Compound; Case; Method; Remark; Result
amorphous Ga-Zn-O with Ga:Zn = 1:1; "Ga atom (bonded to 5 O; 3.69 Å from the defect) at an O vacancy (charge 0; the missing O was bonded to 2 Ga and 1 Zn; nearest metals Zn at 1.5 Å, Ga at 1.6 Å, Ga at 2.5 Å, Zn at 3.0 Å and Ga at 3.3 Å)"; LAK on r²SCAN geometries; "such values missed their lab check; a learned potential made the glass"; NQCC C_Q for Ga-71 -21.3 MHz
amorphous In-Ga-O with In:Ga = 1:5; "Ga atom (bonded to 4 O; to 5 O without the defect; 3.48 Å from the defect) at an O vacancy (charge +2; the missing O was bonded to 1 In and 2 Ga; nearest metals Ga at 2.1 Å, Ga at 2.3 Å, In at 2.4 Å, Ga at 3.1 Å and Ga at 3.2 Å)"; LAK on r²SCAN geometries; "such values missed their lab check; a learned potential made the glass; includes a lasting rearrangement of the glass"; NQCC C_Q for Ga-71 33.9 MHz
amorphous Ga-Zn oxide (Ga:Zn = 5:1); "Ga atom (with a share of the trapped electrons; neighbours O at 1.89, 1.91 and 1.96 Å; nearest metal Ga at 2.50 Å; 1.57 Å from the defect) at an O vacancy (charge 0; the missing O was bonded to 3 Ga; nearest metals Ga at 1.6 Å, Ga at 1.6 Å, Ga at 2.9 Å, Zn at 3.7 Å and Ga at 3.7 Å)"; LAK on r²SCAN geometries; "such values missed their lab check; a learned potential made the glass"; "NQCC C_Q for Ga-71 -29.7 MHz; quadrupolar asymmetry 0.34"
amorphous In-Ga-O with In:Ga = 1:1; "Ga atom (bonded to 5 O; 2.50 Å from the defect) at interstitial H (charge +1; as a hydroxyl; nearest metals In at 2.4 Å, Ga at 2.4 Å, Ga at 2.5 Å, In at 2.6 Å and In at 3.8 Å)"; LAK on r²SCAN geometries; "such values missed their lab check; a learned potential made the glass"; NQCC C_Q for Ga-71 11.6 MHz
glassy Ga2O3; "Ga atom (bonded to 4 O; 3.49 Å from the defect) at an O vacancy holding two H (charge 0; as two H on metals; the missing O was bonded to 3 Ga; nearest metals Ga at 1.6 Å, Ga at 2.0 Å, Ga at 2.1 Å, Ga at 3.0 Å and Ga at 3.6 Å)"; LAK on r²SCAN geometries; "such values missed their lab check; a learned potential made the glass"; NQCC C_Q for Ga-71 9.4 MHz
amorphous Ga-Zn-O with Ga:Zn = 2:1; "Ga atom (bonded to 4 O; 3.26 Å from the defect) at interstitial H (charge +1; as a hydroxyl; nearest metals Ga at 2.5 Å, Zn at 2.6 Å, Ga at 3.2 Å, Zn at 3.3 Å and Ga at 3.3 Å)"; r²SCAN; "such values missed their lab check; a learned potential made the glass; includes a lasting rearrangement of the glass"; "NQCC C_Q for Ga-71 -15.7 MHz; quadrupolar asymmetry 0.30"
amorphous In-Ga-Zn-O (In:Ga:Zn = 3:2:1); "Ga atom (bonded to 4 O; 3.32 Å from the defect) at an O vacancy holding one H (charge -1; as H on metal; the missing O was bonded to 2 In, 1 Ga and 1 Zn; nearest metals Zn at 1.8 Å, Ga at 2.0 Å, In at 2.2 Å, In at 2.6 Å and In at 3.3 Å)"; LAK on r²SCAN geometries; "such values missed their lab check; a learned potential made the glass; it may ionize in a larger cell; metals trap two of the electrons, and in HSE06 such forms are almost never as stable as charge +1; includes a lasting rearrangement of the glass; the sign means little, as η is near 1"; NQCC C_Q for Ga-71 -15.6 MHz
amorphous In-Ga-Zn-O (In:Ga:Zn = 1:4:1); "Ga atom (bonded to 4 O; 3.01 Å from the defect) at an O vacancy holding one H (charge -1; as H on metal; the missing O was bonded to 1 In, 1 Ga and 2 Zn; nearest metals Zn at 1.9 Å, Zn at 2.0 Å, Ga at 2.2 Å, In at 2.2 Å and Ga at 3.4 Å)"; LAK on r²SCAN geometries; "such values missed their lab check; a learned potential made the glass; metals trap two of the electrons, and in HSE06 such forms are almost never as stable as charge +1; includes a lasting rearrangement of the glass"; NQCC C_Q for Ga-71 9.9 MHz